DFT results

- trigonal Ge6Si5Sn in P3m1, In at the Sn position, 1 in 4: PET-OMat-S (machine-learned potential) ΔE_sub 0.18 eV
- tetragonal ordered AlSb0.5As0.5 in P-4m2: MACE-MPA-0 (machine-learned potential) volume 26.4 Å³/atom
- (001) cubic germanium antimonide surface in Fm-3m, 14.3 Å film: DFT (LDA) E_vac − EF 4.52 eV
- orthorhombic ordered Zr0.5Ti0.5O2 in Pmc21, Cl at the O position (next to 2 Zr), 1 in 16: DFT-PBE unit-cell parameter a 3.947 angstrom, lattice parameter b 9.308 angstrom, c-axis lattice parameter 6.166 angstrom, average distance from the dopant site to its 2 nearest neighbors 2.576 angstrom, per-atom volume change ΔV/V0 -0.680 %